r2SCAN predicts that tetragonal Mn2CoRhZn4 (space group P4/mmm) (1/1 SL) has a volume of 13.4 Å³/atom.

HSE06 gives monoclinic TaIr5 (space group C2/m) a volume of 14.5 Å³/atom.

r2SCAN predicts that trigonal Fe4InGa (space group P-3m1) (2/2 SL) has a volume of 13.6 Å³/atom.

MACE-MPA-0 (machine-learned potential) gives orthorhombic Ni4CuAgPb2 (space group Pmm2) (1/1 SL) a volume of 15.0 Å³/atom.

rigid-ion Morse (force field) predicts that rhombohedral Mg2ZrTiO6 (space group R3) (1/1 SL) has a volume of 11.0 Å³/atom.

PBEsol+D3(BJ) predicts that orthorhombic CuInSeS (space group Pmm2) (1/1 SL) has a volume of 21.7 Å³/atom.

PET-MAD-S 1.6 (machine-learned potential) predicts that trigonal FrKAgAuTe2 (space group P3m1) (1/1 SL) has a volume of 35.0 Å³/atom.

r2SCAN predicts that monoclinic Sc3BiSbTe (space group P2/m) (1/1 SL) has a volume of 26.1 Å³/atom.

PBEsol predicts that rhombohedral Ca2SiGeO6 (space group R-3m) (2/2 SL) has a volume of 9.8 Å³/atom.

PBEsol gives Sc3TiNiPt (space group Pmma) (2 + 2 superlattice) a volume of 17.4 Å³/atom.

PET-OMat-S+D3(BJ) (machine-learned potential) gives monoclinic SiGeS2Se2 (space group C2/m) (2/2 SL) a volume of 26.4 Å³/atom.

r2SCAN predicts that monoclinic ZrTiGaC (space group Pm) (1/1 SL) has a volume of 15.2 Å³/atom.